DFT results

When the (111) facet of L12 VPd3 (4.4 Å film) is calculated with hybrid DFT (HSE06), the calculated band gap is 0.0 eV. When the (11-20) facet of BaPtGa2 (R-3m, #166) (6.4 Å film) is calculated with DFT-PBEsol (remark: doubtful), the density of states within about 0.2 eV of the Fermi level is 0.881 states/eV per atom.